Computed values

Cs4PaU3O12 [Im-3m]; r2SCAN+U; mean electron mass 2.30 m_e
Sr2(OH)2IBr [Cm]; r2SCAN; mean electron mass 0.37 m_e
SrMg2VF8 [Cmmm]; r2SCAN+U; mean electron mass 0.55 m_e
inverse spinel magnesium indium oxide [Imma]; r2SCAN; mean electron mass 0.25 m_e
KAs2Se4 [P-1]; r2SCAN+rVV10; mean electron mass 0.56 m_e
Cs2NaBi [Cmcm]; r2SCAN+rVV10; mean electron mass 0.17 m_e
KMnCmWO6 [P2_1]; r2SCAN+U; mean electron mass 1.60 m_e
K3Tb2SbTe6 [C2/m]; r2SCAN+rVV10; mean electron mass 1.40 m_e
PbSnTe2 [R-3m]; r2SCAN+rVV10; mean electron mass 0.19 m_e
V3OF5 [C2/m]; r2SCAN+U; mean electron mass 2.70 m_e
CsBa2PuO5 [Immm]; r2SCAN; mean electron mass 22.00 m_e
PdSiF6 [R-3]; r2SCAN; mean electron mass 16.00 m_e
CsLaTiO4 [P21/m]; r2SCAN; mean electron mass 1.00 m_e
silver(I) fluorosulfate [P2_1]; r2SCAN; mean electron mass 0.54 m_e
TlBiP2Se6 [P2_1/c]; r2SCAN+rVV10; mean electron mass 0.81 m_e
AuF4 [Fdd2]; r2SCAN; mean electron mass 8.20 m_e